Simulation summary

free pair of neutral tellurium and tungsten atoms, lowest electronic state found, unrestricted calculation by scalar-relativistic r2SCAN → number of unpaired electrons (n_α − n_β) at r = 2.2 Å 4, number of unpaired electrons (n_α − n_β) at r = 2.4 Å 4
free pair of neutral iodine and gold atoms, lowest electronic state found, unrestricted calculation by scalar-relativistic LDA (remark: unlike r2SCAN's) → number of unpaired electrons (n_α − n_β) at r = 0.6 Å 2, number of unpaired electrons (n_α − n_β) at r = 0.7 Å 2, number of unpaired electrons (n_α − n_β) at r = 0.9 Å 2
free pair of neutral scandium and nickel atoms, lowest electronic state found, unrestricted calculation by scalar-relativistic r2SCAN → number of unpaired electrons (n_α − n_β) at r = 0.5 Å 3, number of unpaired electrons (n_α − n_β) at r = 0.6 Å 1, number of unpaired electrons (n_α − n_β) at r = 0.7 Å 1, number of unpaired electrons (n_α − n_β) at r = 0.8 Å 1, number of unpaired electrons (n_α − n_β) at r = 0.9 Å 1, number of unpaired electrons (n_α − n_β) at r = 1 Å 1
free pair of neutral neon and aluminum atoms, lowest electronic state found, unrestricted calculation by scalar-relativistic Hartree-Fock (remark: the basis may hold a barely bound electron too tightly; unlike r2SCAN's) → number of unpaired electrons (n_α − n_β) at r = 0.125 Å 3